DFT results

* RuAl (Pm-3m), Cr on Ru's site at the top of the slip by [001] on (110): RPBE on r²SCAN geometries (remark: not checked against measurements; the straight path's top, though a path that relaxes sideways is lower) segregation energy (on the site near the fault that is lowest in r2SCAN, but not in this method, negative if bound) -0.053 eV
* germanium (Ge) (Fd3̄m, no. 227), interstitial oxygen at a coherent (111) twin boundary, charge 0: r²SCAN (VASP) (remark: not checked against measurements) segregation energy (on the lowest site in the fault, negative if bound) -0.094 eV
* Ta (Im-3m), Se on Ta's site at the top of the slip by 1/2[1-11] on (110): PBEsol on r²SCAN geometries (remark: not checked against measurements) segregation energy (on the site nearest the fault plane, negative if bound) -0.564 eV
* gallium phosphide (GaP) (F4̄3m, no. 216), B solute atom at an Ga lattice site, coherent TB on (111),, a rotation twin, charge 0: PBEsol on rescaled r²SCAN geometries (VASP) (remark: not checked against measurements) segregation energy (on the site nearest the fault plane, negative if bound) 0.050 eV, segregation energy (on the lowest site near the fault, negative if bound) -0.012 eV
* ε-TaN(101̄1), N-terminated, with one top-plane N replaced by Zr, Zr relaxes off the site: BEEF-vdW on rescaled rev-vdW-DF2 geometries (remark: the same calculation in rev-vdW-DF2 missed its lab check on pure metals; reference state: metastable, as a structure with a displaced host atom lies over 1 eV lower) segregation energy (from the like site 4.8 Å deep, negative if this site is favored) -7.89 eV
* Ag_Al in NiAl(100) (Al termination, depth 2.9 Å): rev-vdW-DF2 (remark: this method missed its lab check on pure metals) segregation energy (from the like site 5.7 Å deep, negative if this site is favored) -0.41 eV
* carbon (C) (Fd3̄m, no. 227), C-site Te at the (111) ISF, charge 0: PBEsol on rescaled r²SCAN geometries (VASP) (remark: not checked against measurements; a lower structure may be missing) segregation energy (on the site nearest the fault plane, negative if bound) -1.001 eV
* titanium (Ti) (P6₃/mmc, no. 194), substitutional Zn solute on the Ti site at the (0001) deformation fault (I2): RPBE on r²SCAN geometries (remark: not checked against measurements) segregation energy (on the site nearest the fault plane, negative if bound) -0.180 eV
* substitutional Ir at a top-layer Si site of Co/Si-terminated CoSi(100): BEEF-vdW on rescaled rev-vdW-DF2 geometries (remark: the same calculation in rev-vdW-DF2 missed its lab check on pure metals) segregation energy (from the like site 4.4 Å deep, negative if this site is favored) -0.64 eV
* AlIr (Pm3̄m, no. 221), substitutional Ni on the Ir sublattice at an anti-phase boundary on (110), with a shift of 1/2[1-11], after sliding sideways from the ideal structure: RPBE on r²SCAN geometries (remark: not checked against measurements; the reference site may not be converged) segregation energy (on the site nearest the fault plane, negative if bound) -0.294 eV
* cadmium selenide (CdSe) (P6₃mc, no. 186), substitutional N solute on the Se site at the (0001) deformation fault (I2), charge -1: r²SCAN (VASP) (remark: not checked against measurements; uncertain by about 0.01 eV from the potential step across the fault) segregation energy (on the site nearest the fault plane, negative if bound, from the side of the polar fault on which the guest's energy is lower) 0.028 eV, segregation energy (on the lowest site near the fault, negative if bound, from the side of the polar fault on which the guest's energy is lower) 0.009 eV
* indium phosphide (InP) (F4̄3m, no. 216), interstitial hydrogen at a coherent (111) twin boundary, a rotation twin, charge +1: PBEsol on rescaled r²SCAN geometries (VASP) (remark: not checked against measurements; a relaxation didn't converge; uncertain by about 0.005 eV from the potential step across the fault) segregation energy (on the lowest site in the fault, negative if bound, from the side of the polar fault on which the guest's energy is lower) -0.017 eV, segregation energy (on the lowest site near the fault, negative if bound, from the side of the polar fault on which the guest's energy is lower) -0.033 eV
* As_Zr in ZrSi₂(021) (Si-terminated, site depth 1.1 Å), axes c < a < b, As relaxes off the site: rev-vdW-DF2 (remark: this method missed its lab check on pure metals; metastable, as a structure with a displaced host atom lies lower; reference state: metastable, as a structure with a displaced host atom lies lower) segregation energy (from the like site 4.6 Å deep, negative if this site is favored) -0.93 eV
* silver (Ag) (Fm3̄m, no. 225), Hf solute atom at an Ag lattice site, coherent TB on (111),: RPBE on rescaled r²SCAN geometries (VASP) (remark: not checked against measurements) segregation energy (on the site nearest the fault plane, negative if bound) 0.017 eV, segregation energy (on the lowest site near the fault, negative if bound) -0.003 eV
* Sc substituting for one Si atom at a depth of 2.1 Å in Sc-terminated ScSi(010), axes c < a < b, Sc relaxes off the site: rev-vdW-DF2 (remark: this method missed its lab check on pure metals; a host atom moved far off its site; reference state: run without spin, though it may be magnetic) segregation energy (from the like site 5.4 Å deep, negative if this site is favored) -0.21 eV
* platinum (Pt) (Fm3̄m, no. 225), Os solute atom at an Pt lattice site, coherent TB on (111),: RPBE on r²SCAN geometries (remark: not checked against measurements; the reference site may not be converged) segregation energy (on the site nearest the fault plane, negative if bound) -0.026 eV